Simulation summary

tin antimonide (SnSb) (space group Pmna), 2/2 SL
functional: HSE06
electronic DOS in a window of about ±0.4 eV centered on the Fermi energy: 0.410 states/eV per atom

Ga3LiCa (space group I-4m2)
functional: r2SCAN
formation energy from the elements: -0.48 eV per atom

ZrTiSiGe (space group Pmmm), 1 + 1 superlattice
functional: LDA
electronic DOS in a window of about ±0.4 eV centered on the Fermi energy: 0.573 states/eV per atom

caesium tetrachloroaurate (CsAuCl4) (space group C2/c)
functional: r2SCAN
formation energy from the elements: -1.15 eV per atom

BiAuCa (space group P63mc)
functional: N12-SX
calculated bandgap energy: 0.00 eV

MgCaSrBa (space group Pm), 2/2 SL
functional: PBEsol
compression modulus: 15 GPa

bismuth antimonate (BiSbO4) (space group I41/a)
functional: WC
average electron effective mass: 0.66 m₀

Cd3Zn3Se2Te4 (space group Pm)
functional: r2SCAN
directionally averaged hole effective mass (harmonic mean): 0.233 m₀

AlPdNi (space group P4/mbm), 1/1 SL
functional: HSE12s
electronic DOS in a window of about ±0.4 eV centered on the Fermi energy: 0.309 states/eV per atom

GaInSSe2, sheet, 2L, θ = 180°, Se atop Ga
functional: HSE06+D3(BJ)
remark: doubtful: the run may have ended in a false, metastable or unconverged electronic or spin state
electron affinity χ: 3.63 eV

In2NiAg (space group P-6m2)
functional: SOGGA
formation energy from the elements: 0.04 eV per atom

BiTaTi (space group P4/nmm)
functional: r2SCAN
remark: doubtful: the average over energy may be far from the value at the Fermi level itself, and can even change the other way
electronic DOS in a window of about ±0.4 eV centered on the Fermi energy: 0.632 states/eV per atom

Ag2Zn2FeHf (space group P-4m2), 2/2 SL
functional: PBEsol
electronic DOS in a window of about ±0.4 eV centered on the Fermi energy: 0.755 states/eV per atom
spin polarisation of the electronic states near the Fermi level: -61.79 %
shear modulus (VRH average): 51.07 GPa
E_VRH: 135.4 GPa
largest local magnetic moment (spin contribution): 2.419 Bohr magnetons
Poisson's ratio (Voigt–Reuss–Hill average): 0.325

CaF2-type nickel disilicide
functional: rSCAN
formation energy from the elements: -0.33 eV per atom
experiment: formation enthalpy = -86.5 kJ/mol (298 K)

TaPtSe4 (space group P-3m1), 1 + 1 superlattice
functional: rev-vdW-DF2
compression modulus: 40 GPa

PbSnTe2 (space group P4/mmm), 3/3 SL
functional: r2SCAN
volume per atom: 33.7 Å^3/atom